{"compound": "Pt5AlSi", "space_group": "P4/mmm", "method": "r2SCAN meta-GGA", "resistivity times mean free path along worst axis [×10⁻¹⁶ Ω m²]": 15.6}
{"compound": "Cu7Te4", "space_group": "#164", "method": "r2SCAN meta-GGA", "resistivity times mean free path along worst axis [×10⁻¹⁶ Ω m²]": 108}
{"compound": "Pd3Au4Zn4", "space_group": "#71", "method": "r2SCAN meta-GGA", "resistivity times mean free path along worst axis [×10⁻¹⁶ Ω m²]": 13.7}
{"compound": "Ca3Ga2Ge2", "space_group": "#12", "method": "r2SCAN meta-GGA", "resistivity times mean free path along worst axis [×10⁻¹⁶ Ω m²]": 57.1}
{"compound": "Pd2AgS", "space_group": "P21/c", "method": "r2SCAN meta-GGA", "resistivity times mean free path along worst axis [×10⁻¹⁶ Ω m²]": 23.5}
{"compound": "Sc2FeGe2", "space_group": "Pbam", "method": "r2SCAN meta-GGA", "resistivity times mean free path along worst axis [×10⁻¹⁶ Ω m²]": 28.5}
{"compound": "Pd2AuBi2", "space_group": "#12", "method": "r2SCAN meta-GGA", "resistivity times mean free path along worst axis [×10⁻¹⁶ Ω m²]": 16.8}
{"compound": "Zr3Ir7Si4", "space_group": "#12", "method": "r2SCAN meta-GGA", "resistivity times mean free path along worst axis [×10⁻¹⁶ Ω m²]": 28.4}
{"compound": "Ni3Pd2Pt3", "space_group": "#47", "method": "r2SCAN meta-GGA", "resistivity times mean free path along worst axis [×10⁻¹⁶ Ω m²]": 8.45, "spin polarisation of current [%]": 21}
{"compound": "Ti3P", "space_group": "#82", "method": "r2SCAN meta-GGA", "resistivity times mean free path along worst axis [×10⁻¹⁶ Ω m²]": 42.6}
{"compound": "Sr3Zn3Ga8", "space_group": "#71", "method": "r2SCAN meta-GGA", "resistivity times mean free path along worst axis [×10⁻¹⁶ Ω m²]": 36.2}
{"compound": "Fe2Ni3Al", "space_group": "#65", "method": "r2SCAN meta-GGA", "resistivity times mean free path along worst axis [×10⁻¹⁶ Ω m²]": 11.8, "spin polarisation of current [%]": 65}